Simulation summary

AlAs (F-43m), recoiling Al atom, bonded to 4 As, 144-atom cell at 0 K, kicked about 3° off [-1-1-1], 68° from pointing at a bonded neighbour, on a line that passes 2.1 Å from the As atom 4.2 Å ahead, one trajectory after a recoil of 9.09 eV / RPBE on r2SCAN geometries (remark: not checked against measurements) / total formation energy of the relaxed residual defects 4.70 eV
GaSb (F-43m), recoiling Sb atom, bonded to 4 Ga, 144-atom cell at 0 K, kicked along [-0.2 -1 -0.57], 29° from pointing at a bonded neighbour, on a line that passes 1.3 Å from the Ga atom 2.3 Å ahead, one trajectory after a recoil of 14.3 eV / PBEsol on r2SCAN geometries (remark: not checked against measurements) / total formation energy of the relaxed residual defects 3.18 eV
MgO (magnesium oxide) (Fm-3m), Mg knock-on, 74 eV PKA bonded to 6 O, 184-atom supercell, 0 K, recoil along [-1 -0.88 -0.23], 42° from the direction to a bonded neighbor, impact parameter 0.6 Å relative to the Mg atom 2.9 Å ahead, single trajectory / r2SCAN (remark: not checked against measurements; may depend on the cell's size, as an interstitial ended nearer an image of its vacancy) / total formation energy of the relaxed residual defects 10.02 eV
WSe2 (tungsten diselenide), W knock-on, 2H phase, Se coordination 6, 150 atoms, 0 K, r2SCAN+rVV10 a and c, Miller-Bravais recoil direction [0.69 0.31 -1 -0.51], 31° from the nearest bond, impact parameter 1.3 Å relative to the Se atom 2.2 Å ahead, one trajectory, recoil energy 27.1 eV / RPBE on r2SCAN geometries (remark: not checked against measurements) / total formation energy of the relaxed residual defects 9.24 eV
InGaAs2, recoiling As atom, CuAu-ordered zinc blende structure, bonded to 2 Ga and 2 In, 144-atom cell at 0 K, kicked along [1 -0.03 0.14], 47° from pointing at a bonded neighbour, on a line that passes 1.8 Å from the Ga atom 4.5 Å ahead, one trajectory after a recoil of 11.9 eV / r2SCAN (remark: not checked against measurements) / total formation energy of the relaxed residual defects 5.54 eV
Sb2Te3, recoiling Sb atom, tetradymite structure, bonded to 6 Te, 140-atom cell at 0 K, at r2SCAN+rVV10's lattice, kicked about 3° off [11-20], 43° from pointing at a bonded neighbour, on a line that passes 0.2 Å from the Sb atom 4.3 Å ahead / r2SCAN molecular dynamics (remark: not checked against measurements) / stored energy of the relaxed damage for a recoil energy of 7.57 eV 2.30 eV / stored energy of the relaxed damage for a recoil energy of 8.29 eV 2.30 eV
InP (F-43m), recoiling P atom, bonded to 4 In, 144-atom cell at 0 K, kicked about 3° off [110], 33° from pointing at a bonded neighbour, on a line that passes 0.2 Å from the P atom 4.2 Å ahead, one trajectory after a recoil of 17.2 eV / PBEsol on r2SCAN geometries (remark: not checked against measurements) / total formation energy of the relaxed residual defects 4.72 eV
BN (boron nitride), B knock-on, h-BN structure, bonded to 3 N, 192-atom cell, 0 K, r2SCAN+rVV10 lattice parameters, PKA direction [0.37 -1 0.63 0.62] in four-index notation, 58° off-bond, 0.6 Å impact parameter on the N atom 4.1 Å ahead / r2SCAN molecular dynamics (remark: not checked against measurements; run without spin, though a magnetic state lies lower) / stored energy of the relaxed damage for a recoil energy of 39.1 eV 15.92 eV
WS2, recoiling W atom, 2H polytype, bonded to 6 S, 150-atom cell at 0 K, at r2SCAN+rVV10's lattice, kicked along [1 -0.71 -0.29 -0.73], 24° from pointing at a bonded neighbour, on a line that passes 1.0 Å from the S atom 2.2 Å ahead, one trajectory after a recoil of 18.8 eV / PBEsol on r2SCAN geometries (remark: not checked against measurements) / total formation energy of the relaxed residual defects 9.27 eV
Si3N4 (silicon nitride), Si knock-on, one simulation in a β-Si3N4-type supercell of 182 atoms at 0 K, 106 eV transferred to an atom bound to 4 nitrogen atoms, directed roughly 3° off [0001] and 31° off the direction of a bonded atom, along a line passing 0.1 Å from the silicon atom 2.9 Å further on / HSE06 on r2SCAN geometries (remark: not checked against measurements) / total formation energy of the relaxed residual defects 18.74 eV
MoS2 (molybdenum disulfide), S knock-on, 2H phase, Mo coordination 3, 150 atoms, 0 K, r2SCAN+rVV10 a and c, Miller-Bravais recoil direction [-0.18 -0.82 1 0.12], 50° from the nearest bond, impact parameter 0.8 Å relative to the Mo atom 3.9 Å ahead, one trajectory, recoil energy 24.8 eV / PBEsol on r2SCAN geometries (remark: not checked against measurements) / total formation energy of the relaxed residual defects 5.55 eV
Si2N2O, recoiling N atom, sinoite structure, axes c < b < a, bonded to 3 Si, 200-atom cell at 0 K, kicked about 3° off [-100], 76° from pointing at a bonded neighbour, on a line that passes 0.2 Å from the N atom 3.9 Å ahead, one trajectory after a recoil of 18.8 eV / HSE06 on r2SCAN geometries (remark: not checked against measurements) / total formation energy of the relaxed residual defects 8.28 eV